Simulation summary

crystal & case & theory & remark & quadrupole coupling C_Q of ¹⁷O [MHz] & field-gradient asymmetry η \\
\hline
amorphous In-Ga-Zn oxide (In:Ga:Zn = 3:1:2) & O atom (of a hydroxyl; neighbours In at 2.16 Å (which has 6 O), In at 2.17 Å (6 O), Zn at 2.25 Å (5 O); H at 0.981 Å; 0.98 Å from the defect) at interstitial H (charge -1; as a hydroxyl; nearest metals Zn at 2.2 Å, In at 2.5 Å, In at 2.7 Å, Ga at 3.3 Å and Ga at 3.3 Å) & LAK on r²SCAN geometries & such values missed their lab check; a learned potential made the glass; the structure isn't a minimum in HSE06; it may ionize in a larger cell; metals trap two of the electrons, and in HSE06 such forms are almost never as stable as charge +1; includes a lasting rearrangement of the glass & -5.75 & 0.57 \\